Calculated properties

PBEsol on r2SCAN geometries run on SiC (silicon carbide) (P6₃mc, #186), single-layer Shockley stacking fault, (1,3) in Zhdanov's notation, in the (0001) plane, 4H polytype, Zhdanov notation read towards the Si face finished: electron potential-energy step across the fault, towards the cation face = -0.001 eV